[DD-RSH-CAM] orthorhombic Rb2CuBr3 (space group Pnma), neutral copper self-interstitial, 48-atom cell: calculated widest gap near the Fermi level = 3.606 eV, calculated gap between filled and empty levels = 1.906 eV, net spin moment of the cell = 1 μB, largest spin moment on one atom = 0.222 μB
[HSE06] Mg3N2 (space group Ia-3), Se substituting for N (site 1 of 2), 1 in 16: calculated widest gap near the Fermi level = 2.485 eV, calculated gap between filled and empty levels = 0.000 eV [experiment: undoped Mg3N2 (anti-bixbyite, Ia-3): band gap 2.8 eV]
[PBEsol] orthorhombic Tl2PdCl3Br (space group Amm2), selenium substitutional on bromine, 1 in 4: calculated widest gap near the Fermi level = 0.296 eV, calculated gap between filled and empty levels = 0.000 eV
[r²SCAN+D3(BJ)-ATM] monoclinic Al5P4Sb (space group Cm): calculated widest gap near the Fermi level = 0.928 eV, calculated gap between filled and empty levels = 0.928 eV
[PBEsol] monoclinic Pb2Cd2S3Te (space group Pm): calculated widest gap near the Fermi level = 0.866 eV, calculated gap between filled and empty levels = 0.866 eV
[r2SCAN] orthorhombic Cd4ZnSe2Te3 (space group Imm2): calculated widest gap near the Fermi level = 0.997 eV, calculated gap between filled and empty levels = 0.997 eV
[r2SCAN] triclinic Li2MnF5 (space group P-1), oxygen substitutional on fluorine (next to 2 Li and 2 Mn), 1 in 20: calculated widest gap near the Fermi level = 1.257 eV, calculated gap between filled and empty levels = 1.257 eV
[HSE06] monoclinic Mg2Ag2Ga2Se5I (space group Cm), middle pair (remark: doubtful): calculated widest gap near the Fermi level = 0.370 eV
[GW (G0W0@r²SCAN)] rhombohedral In2GaAl3N6 (space group R3): calculated widest gap near the Fermi level = 2.747 eV, calculated gap between filled and empty levels = 2.747 eV
[LDA] tetragonal LiYB4H16 (space group P-42m), neutral boron-site vacancy, 44-atom cell: calculated widest gap near the Fermi level = 4.021 eV, calculated gap between filled and empty levels = 0.394 eV
[HSE06] alpha-Zn3BPO7, sulfur substitutional on oxygen (site 1 of 9), 1 in 28: calculated widest gap near the Fermi level = 4.670 eV, calculated gap between filled and empty levels = 4.670 eV
[HSE06] geikielite (MgTiO3) (space group R-3), Na substituting for Ti, 1 in 8: calculated widest gap near the Fermi level = 2.479 eV, calculated gap between filled and empty levels = 2.289 eV, net spin moment of the cell = 3 μB, largest spin moment on one atom = 0.695 μB [experiment: undoped MgTiO3 (R-3): band gap 3.7 eV (298 K)]